According to SevenNet-l3i5 (machine-learned potential), the thallium bismuth fluoride Tl₃BiF₆ (space group #225) has a formation enthalpy of -2.02 eV/atom.